First-principles data

hydroxylated monoclinic HfO2(-111), with 2.3 terminal OH and 2.3 bridging OH per nm², band of the skeletal bend at C bonded to Mo and O (mixed with the skeletal bend at Mo bonded to five C and O; skeletal bend at O bonded to C and Hf; the highest in wavenumber of 4 such; 2 modes per cell) at the reacting site after the step Mo(CO)6 → Mo(CO)5* + CO, 1.3 nm² cell
functional: GGA-PBEsol
remark: not checked against measurements; the product may have lower forms
out-of-plane IR intensity per cell: 1.3 km/mol

monoclinic Ga2O3, (Ti(Ga)–C(O)) defect complex, charge 0, spin 1/2, on the Ga site with 6 O at a mean 2.00 Å and the O site with 3 Ga at a mean 1.87 Å, about Cs symmetry, nucleus: O with 2 Ga at 1.85 to 2.00 Å and 1 Ti at 1.92 Å, 2.89 Å from the atom with the most spin, mean of 2 alike
functional: DD-PBE0 on HSE06 geometries
remark: this charge is never the stable one
a_iso(¹⁷O): -1.47 MHz
anisotropic ¹⁷O hyperfine coupling constant b (A∥ = a + 2b): -3.43 MHz
Voronoi atomic spin population ρ: 0.019 electrons

α-cristobalite SiO2(101) with 4.9 single silanols per nm², band of the O-C stretch of CH bonded to two C and O (mixed with the rock of CH3 bonded to C; the higher in wavenumber of 2 such; one mode per cell) at the reacting site after the step O-SiMe3* + [AlMe2(OiPr)]2 → O-Al2Me3(OiPr)2* + SiMe4 (earlier: SiMe3(NMe2) binds at O-H and loses NMe2 as HNMe2), 1.6 nm² cell
functional: r2SCAN+rVV10
remark: the product may have lower forms
average bond length for the stretching mode: 1.450 Å
Cartesian interatomic force constant along the bond: 15.0 eV/Å²
fraction of the band's vibrational character from the assigned motion: 46 %

a single Co adatom on Cu(100) with a quarter monolayer of N
functional: r2SCAN+rVV10
remark: the added element's arrangement is assumed
shortest distance to an N atom at the transition state of the lowest-barrier hop: 1.69 Å
height above the topmost atom of the clean surface at the saddle point of the lowest-barrier hop: 1.39 Å
q_Bader(TS), lowest-barrier hop: 0.53 e
absolute value of the Hirshfeld-projected spin moment on the adatom, easiest-hop TS: 1.90 μB

gas-phase protolysis TiCpCl3 + N2H4 → Ti(NH2NH)CpCl2 + HCl
functional: r2SCAN-D4//ωB97X-D3(BJ)
remark: the same calculation in ωB97M-V missed its lab check on transition metals' reaction enthalpies
enthalpy of reaction at 298 K: 16.0 kJ mol⁻¹

MgO, Co(Mg), charge -1, spin 1, about Oh symmetry, nucleus: Co with 6 O at 2.21 Å, part of the defect and with the most spin
functional: PBEsol on HSE06 geometries
remark: transition-metal guests' couplings missed their lab check; the orbital term is left out, and may be large
isotropic hyperfine coupling constant of ⁵⁹Co: -161 MHz
⁵⁹Co anisotropic HFCC T (A∥ = a_iso + 2T): 0.00 MHz

4H-SiC, (Mg(Si)–F(C)) defect complex, 4H polytype, charge 0, spin 1/2, on the hexagonal site of C and the quasi-cubic site of Si, about C1 symmetry, nucleus: Si with 3 C at 1.85 to 1.86 Å, with the most spin
functional: HSE
remark: this charge is never the stable one; the isotropic part lacks core polarization
A_iso(²⁹Si): -315 MHz
axial component b of the ²⁹Si hyperfine tensor (A∥ = a + 2b): -61.1 MHz

beta-Si3N4 (0001) (clean surface), surface Si atom (bonded to 3 N, and to F of the adsorbate; 0.2 Å below the adsorbate-free surface's top heavy atom; one of 3 alike) beside reacted NF3 (split into N (on N) and 3 × F (on Si)), adsorbed at an areal density of 0.67/nm²
functional: r2SCAN on r2SCAN+rVV10 geometries
remark: the surface is metastable, as it has a lower form; other products may be lower
Bader charge on Si in the ground state: 3.13 e
Bader charge on Si in the core-hole state, including the charge of the hole: 3.18 e
spread of the Si 2p3/2 initial-state shifts across like atoms (highest minus lowest): 0.35 eV

amorphous In-Ga-Zn oxide (In:Ga:Zn = 1:4:1), O atom (bonded to 2 Ga and 1 Zn at 1.87 to 1.90 Å), defect-free, quenched sample 5
functional: LAK on r2SCAN geometries
remark: such values missed their lab check; a learned potential made the glass
¹⁷O quadrupole coupling C_Q (eQV_zz/h): 6.49 MHz

inward F diffusion at Mo(111), weakest-bound F_ads of 5 per cell (9.7 atoms nm⁻²), starting in the first 2.15 Å below the surface and ending 2.15–4.3 Å below it, both at minimum-energy sites, coadsorbates staying on the surface
functional: RPBE on rescaled rev-vdW-DF2 geometries
remark: not checked against measurements; metastable, as a structure with another adatom moved lies lower
overall activation barrier Ea (not ZPE-corrected): 0.38 eV

bare TiN(100) surface, Ta atom (bonded to 5 F, and to N of the surface) of intact adsorbed TaF5, adsorbed at an areal density of 0.86/nm²
functional: r2SCAN on r2SCAN+rVV10 geometries
Bader charge on Ta in the ground state: 2.86 e
Bader charge on Ta in the core-hole state, including the charge of the hole: 2.45 e
change in adsorbate Bader electron population from the ground state to the core-hole state (overestimates electron transfer): 1.27

monoclinic (P21/c) Hf0.5Zr0.5O2 with Sc on 6.25% of the cation sites and Cl on 3.12% of the anion sites, stress-free, one quasi-random Hf15Zr15Sc2O62Cl2 cell
functional: HSE
remark: not checked against measurements
average high-frequency dielectric constant ε∞: 4.45

hydroxylated monoclinic ZrO2(001), with 7.5 bridging OH per nm², gain peak (mostly the O-H stretch of OH bonded to Mo and two Zr) in the infrared difference spectrum (after less before, reacting groups only, field normal to the surface, 20 cm-1 line width) of the step O-H* + MoO2Cl2 → O-MoO2Cl* + HCl, 1.1 nm² cell
functional: r2SCAN+rVV10
remark: not checked against measurements; the product may have lower forms
IR intensity gained per cell (single-line equivalent at equal height): 8.2 km/mol

alpha-Al2O3 (space group R-3c), Ni on Al's site, charge -1, spin 1, about C3 symmetry, nucleus: Ni with 6 O at 1.98 to 2.07 Å, part of the defect and with the most spin
functional: DD-PBE0 on HSE06 geometries
remark: transition-metal guests' couplings missed their lab check; the orbital term is left out, and may be large
⁶¹Ni anisotropic hyperfine coupling (A∥ − A_iso)/2: 2.45 MHz

BN (space group No. 216), N(B), charge +1, spin 1/2, about C3v symmetry, nucleus: N with 4 B at 1.55 to 1.57 Å, 2.4 Å from the atom with the most spin, mean of 3 alike
functional: r2SCAN on HSE06 geometries
remark: in a test radical the isotropic part was over 25% off the all-electron value
isotropic hyperfine parameter A_iso of ¹⁴N: 6.54 MHz
axial part b of the ¹⁴N hyperfine interaction (A∥ = a_iso + 2b): 1.47 MHz

otherwise hydrogen-terminated Si(001)-2×1 surface, reaction In(CH3)3(g) → In(CH3)2* + CH3* (dissociative adsorption) at the two atoms of one dimer (bare Si and bare Si), simulation box cross-sectional area: 2.36 nm2
functional: r2SCAN+rVV10
remark: not checked against measurements
binding energy of the reactant to the surface (negative if bound): -0.89 eV
reaction energy ΔEr with respect to the isolated reactants: -3.26 eV

reaction Rh(EtCp)(cod)* + O* → Rh(EtCp)* + cyclo[CH(O)CH2CH2CHCHCH2CH2CH]* on Rh(211), cod: 1,5-cyclooctadiene
functional: rev-vdW-DF2
remark: this method missed its lab check; an adsorbate's ring lies on the surface, and has nearly left its metal; the barrier may be far too high, as the path may not begin at the reactant's lowest pose; only an estimate, as no saddle converged
activation barrier from reactants adsorbed at infinite separation: 2.07 eV

Br-covered Ru(10-10) at a coverage of 2.2 Br atoms/nm², starting from the clean surface, periodic surface cell, 0.92 nm² in area
functional: r2SCAN+rVV10
remark: its electronic state is in doubt; r2SCAN+rVV10's magnetism here may be an artefact
number of broken back bonds per cell: 0

amorphous In-Ga-Zn-O (In:Ga:Zn = 3:2:1), O atom (neighbours Ga at 1.86 Å (which has 4 O), Ga at 1.94 Å (5 O), Zn at 2.05 Å (5 O), In at 2.36 Å (6 O); 2.26 Å from the defect) at an O vacancy (charge +2; the missing O was bonded to 1 In, 2 Ga and 1 Zn; nearest metals In at 2.3 Å, Ga at 2.3 Å, Ga at 2.4 Å, Zn at 2.9 Å and Ga at 3.0 Å), spectrum broadened by 1 eV, photon energies calibrated using the experimental ZnO peak
functional: LAK with a full core hole on r2SCAN geometries
remark: such values missed their lab check; a learned potential made the glass
O K-edge absorption onset at a cross section of 0.25 Mb: 532.25 eV
centroid energy of the O K-edge absorption spectrum between 528 and 548 eV: 538.79 eV
O K-edge XANES peak energy (peak 1 of 3): 535.0 eV
E_peak (O K-edge XAS, 2nd of 3 peaks): 537.8 eV
O K-edge absorption peak energy (3rd of 3 peaks): 539.8 eV

MgF2(110) facet, ligand transfer F* + B(CH3)3 → CH3* + BF(CH3)2, which hands CH3 to a top Mg atom (originally bonded to 5 F), periodic surface cell, 1.58 nm² in area
functional: rev-vdW-DF2//r2SCAN+rVV10
remark: r2SCAN+rVV10 missed its lab check on barriers; a lower path may exist; the product has a lower form
overall activation barrier including product desorption (maximum energy increase from any state to a subsequent one): 2.93 eV

amorphous ternary oxide containing gallium and zinc in a mole ratio of 1 to 1, O atom (neighbours Ga at 1.81 Å (which has 4 O), Zn at 1.90 Å (4 O), Zn at 1.99 Å (4 O)), pristine structure from quench run 6
functional: r²SCAN
remark: not checked against measurements; a learned potential made the glass
initial-state O 1s binding energy relative to the average for oxygen in the defect-free film: -0.07 eV

the gas-phase ligand exchange WH3Cl3 + SiH4 → WH4Cl2 + SiH3Cl
functional: ωB97X-D3(BJ)
W–H internuclear separation for the new bond in the first-listed product: 1.67 Å
Mayer bond order of the new W-H bond in the first product: 0.90
Hirshfeld charge q(W) in the first product: 0.42 e
Si-Cl distance (new bond, second product): 2.05 Å
Mayer bond order (MBO) of the newly formed Si–Cl bond in the second product: 1.13
Hirshfeld charge of the silicon atom in the second product: 0.34 e

rock salt GaN with Be on 12.5% of the cation sites and Ge on 12.5% of the cation sites, stress-free, one quasi-random Ga36Be6Ge6N48 cell
functional: GGA-PBEsol
remark: the same calculation in r2SCAN+rVV10 missed its lab check
energy above the wurtzite phase: 818.3 meV per formula unit

amorphous In-Zn oxide (In:Zn = 1:3), Zn atom (bonded to 4 O; 3.00 Å from the defect) at an O vacancy holding two H (charge 0; as two H on metals; the missing O was bonded to 3 In and 1 Zn; nearest metals In at 1.7 Å, Zn at 2.3 Å, In at 2.4 Å, In at 2.7 Å and In at 3.6 Å)
functional: r²SCAN
remark: such values missed their lab check; a learned potential made the glass
C_Q(⁶⁷Zn): 21.0 MHz
η (EFG): 0.33

Nb2O5 with an amorphous structure, reaction Nb-O + NH3 → Nb-NH2 + H-O of one molecule with one Nb-O bond, for one representative 2.01 Å Nb–O bond, attacked Nb coordinated by 5 O, leaving O by 3 Nb, at 105° and 124° to the breaking bond
functional: transition-state theory on r2SCAN+rVV10
remark: not checked against measurements; a learned potential made the glass; other bonds change too; the search is unsure in glasses with a metal; rough, as the saddle's unstable mode wasn't resolved; no tunnelling or back reaction
reaction rate per bond at 400 °C in equilibrium with a gas reservoir at 1 bar (log10 of the value in s⁻¹): -9.1
reaction rate per bond at 900 °C in equilibrium with a gas reservoir at 1 bar (log10 of the value in s⁻¹): -3.3

polar orthorhombic (Pca21) ZrO2 with Al on 6.25% of the cation sites and Ta on 6.25% of the cation sites, clamped to the polar phase's (001) plane at -2% biaxial strain, in its own lowest orientation, one quasi-random Zr28Al2Ta2O64 cell
functional: GGA-PBEsol
remark: not checked against measurements
smallest pseudocubic lattice constant: 4.912 Å
intermediate pseudo-cubic cell parameter: 5.152 Å
longest pseudocubic lattice parameter: 5.269 Å